First-principles data

According to r²SCAN, against HSE06's band edges, interstitial hydrogen (H_{i}) in cubic ordered Mg0.25Zn0.75Te (space group P-43m) has a donor ionization energy of 1.17 eV, an acceptor level above the VBM of 1.14 eV, a deepest defect level measured from the nearest band edge of 1.14 eV and a defect formation energy of interstitial hydrogen in the +1 charge state for EF at the top of the valence band of 0.98 eV. According to r²SCAN, against HSE06's band edges, interstitial hydrogen (H_{i}) in rhombohedral ordered CaSn0.5Ge0.5Te2 (space group R-3m) has a donor ionization energy of 1.19 eV, an acceptor level above the VBM of 0.40 eV, a deepest defect level measured from the nearest band edge of 0.40 eV and a defect formation energy of interstitial hydrogen in the +1 charge state for EF at the top of the valence band of 1.28 eV. At the r²SCAN, against HSE06's band edges level, a mercury-on-silver antisite defect (Hg_{Ag}) in monoclinic Ag4 As1 Hg4 O16 V3 (space group C2) shows a donor ionization energy of 0.89 eV, an acceptor level above the VBM of 1.76 eV and a deepest defect level measured from the nearest band edge of 0.89 eV. At the r²SCAN+rVV10, against HSE06's band edges level, interstitial hydrogen (H_{i}) in spinel ZnSc2Se4 shows a donor ionization energy of 0.03 eV, an acceptor level above the VBM of 0.95 eV, a deepest defect level measured from the nearest band edge of 0.03 eV and a defect formation energy of interstitial hydrogen in the +1 charge state for EF at the top of the valence band of 0.86 eV. At the r²SCAN, against HSE06's band edges level, interstitial hydrogen (H_{i}) in hexagonal Al1 In1 O3 (space group P6_3mc) shows a donor ionization energy of 0.17 eV, an acceptor level above the VBM of 3.81 eV, a deepest defect level measured from the nearest band edge of 0.17 eV and a formation energy of interstitial H⁺ with the Fermi level at the valence band maximum (H2 gas reference) of -1.67 eV. According to r²SCAN+rVV10, against HSE06's band edges, interstitial hydrogen (H_{i}) in tetragonal ordered Hg0.5Zn0.5SiAs2 (space group I-4) has a donor ionization energy of 0.67 eV, an acceptor level above the VBM of 0.84 eV, a deepest defect level measured from the nearest band edge of 0.67 eV and a defect formation energy of interstitial hydrogen in the +1 charge state for EF at the top of the valence band of 0.97 eV. According to r²SCAN, against HSE06's band edges, cobalt incorporated on the zinc sublattice (CoZn) in zinc gallate spinel has a donor ionization energy of 2.43 eV and a depth of the deepest cobalt defect level of 1.97 eV. According to r²SCAN+rVV10, against HSE06's band edges, As on Se's site in LuSeI (space group Pmmn) (remark: relaxed again to a c axis 12% shorter than its try's) has a donor ionization energy of 2.59 eV, an acceptor level above the VBM of 0.93 eV, a deepest defect level measured from the nearest band edge of 0.93 eV, an E_peak of the acceptor emission of 1.54 eV and a classical energy barrier to non-radiative capture at the defect of 1.18 eV. According to r²SCAN, against HSE06's band edges, interstitial hydrogen (H_{i}) in monoclinic ordered CuHg0.5Zn1.5AlTe4 (space group C2) has a donor ionization energy of 0.96 eV, an acceptor level above the VBM of 0.82 eV, a deepest defect level measured from the nearest band edge of 0.82 eV and a defect formation energy of interstitial hydrogen in the +1 charge state for EF at the top of the valence band of 1.13 eV. At the r²SCAN, against HSE06's band edges level, interstitial hydrogen (H_{i}) in orthorhombic Mg2 O5 Sc2 (space group Pbam) (remark: with a trapped carrier that spread in a larger cell) shows a donor ionization energy of 0.22 eV, an acceptor level above the VBM of 3.73 eV and a deepest defect level measured from the nearest band edge of 0.22 eV. According to r²SCAN+rVV10, against HSE06's band edges, P on S's site in LiHgZn2AlS5 (space group P1) has a donor ionization energy of 2.19 eV, an acceptor level above the VBM of 1.01 eV, a deepest defect level measured from the nearest band edge of 1.01 eV, an E_peak of the acceptor emission of 1.78 eV and a classical energy barrier to non-radiative capture at the defect of 1.82 eV. According to a hydrogen-like model (on r²SCAN's band mass), interstitial lithium (Li_{i}) in orthorhombic ordered Ga0.25Al0.75N (space group Pmn2_1) (remark: a hydrogen-like estimate) has a donor ionization energy of 0.06 eV and a deepest defect level measured from the nearest band edge of 0.06 eV. At the r²SCAN, against HSE06's band edges level, Na on Ca's site in Ba4Sr4Ca4H5F19 (space group P-42m) shows a donor ionization energy of 1.95 eV, an acceptor level above the VBM of 2.02 eV and a deepest defect level measured from the nearest band edge of 1.95 eV. At the r²SCAN, against HSE06's band edges level, interstitial hydrogen (H_{i}) in tetragonal copper zinc silicon selenide (space group P-42m) shows a donor ionization energy of 0.45 eV, an acceptor level above the VBM of 0.72 eV, a deepest defect level measured from the nearest band edge of 0.45 eV and a formation energy of interstitial H⁺ with the Fermi level at the valence band maximum (H2 gas reference) of 1.19 eV. According to r²SCAN, against HSE06's band edges, interstitial Au in HfGeO4 (space group I41/a) has a donor ionization energy of 2.30 eV, an acceptor level above the VBM of 4.18 eV and a deepest defect level measured from the nearest band edge of 2.30 eV. According to r²SCAN, against HSE06's band edges, interstitial hydrogen (H_{i}) in palmierite-type barium orthovanadate has a donor ionization energy of 1.29 eV, an acceptor level above the VBM of 4.49 eV, a deepest defect level measured from the nearest band edge of 1.29 eV and a formation energy of interstitial H⁺ with the Fermi level at the valence band maximum (H2 gas reference) of -2.28 eV. At the r²SCAN, against HSE06's band edges level, sodium incorporated on the strontium sublattice (NaSr) in triclinic Bi4 Hf1 O24 Pb1 Sr10 (space group P-1) shows a donor ionization energy of 1.30 eV, a deepest defect level measured from the nearest band edge of 1.04 eV and an acceptor level above the VBM of 1.04 eV. At the r²SCAN, against HSE06's band edges level, interstitial hydrogen (H_{i}) in tetragonal Cu1 In1 Mg2 Te4 (space group I-42m) shows a donor ionization energy of 0.77 eV, an acceptor level above the VBM of 0.99 eV, a deepest defect level measured from the nearest band edge of 0.77 eV and a formation energy of interstitial H⁺ with the Fermi level at the valence band maximum (H2 gas reference) of 0.86 eV. At the r²SCAN, against HSE06's band edges level, interstitial lithium (Li_{i}) in monoclinic Hf1 O8 Th3 (space group P2_1/c) shows a donor ionization energy of 1.09 eV, an acceptor level above the VBM of 5.21 eV and a deepest defect level measured from the nearest band edge of 1.09 eV. At the r²SCAN, against HSE06's band edges level, interstitial gold (Au_{i}) in rhombohedral Ba3 Be1 O4 (space group R-3c) shows a donor ionization energy of 1.99 eV, an acceptor level above the VBM of 2.26 eV and a deepest defect level measured from the nearest band edge of 1.99 eV. According to a hydrogen-like model (on r²SCAN+rVV10's band mass), interstitial hydrogen (H_{i}) in monoclinic palladium disulfide (space group C2/c) (remark: a hydrogen-like estimate) has a donor ionization energy of 0.01 eV and a deepest defect level measured from the nearest band edge of 0.01 eV. At the r²SCAN, against HSE06's band edges level, interstitial copper (Cu_{i}) in rhombohedral Ho2 O12 W3 (space group R-3c) (remark: 4f levels left out) shows a donor ionization energy of 1.04 eV, an acceptor level above the VBM of 5.27 eV and a deepest defect level measured from the nearest band edge of 1.42 eV. According to r²SCAN, against HSE06's band edges, interstitial copper (Cu_{i}) in rutile-type silicon dioxide has a donor ionization energy of 1.67 eV, an acceptor level above the VBM of 6.75 eV and a deepest defect level measured from the nearest band edge of 2.41 eV. According to r²SCAN+rVV10, against HSE06's band edges, interstitial hydrogen (H_{i}) in orthorhombic ordered La2Te1.5S1.5 (space group Pmc2_1) has a donor ionization energy of 0.33 eV, an acceptor level above the VBM of 0.41 eV, a deepest defect level measured from the nearest band edge of 0.33 eV and a defect formation energy of interstitial hydrogen in the +1 charge state for EF at the top of the valence band of 0.67 eV.